Q: What does PBE0-D3(BJ)//ωB97X-D3(BJ) give for the gas-phase dissociative electron attachment e⁻ + ZrOCl → ZrO + Cl⁻ (remark: not checked against measurements; a ground state's spin is unsure)?
A: The minimum energy thermochemically required for the reaction at 0 K is 1.37 eV.

Task: estimate the scalar-relativistic CCSD(T) result for a homonuclear pair of neutral lithium atoms in isolation (lowest electronic state found, spin-unrestricted) (remark: unlike r2SCAN's).
Answer: Nα − Nβ at R = 0.5 Å 0.00 and Nα − Nβ at R = 0.6 Å 0.00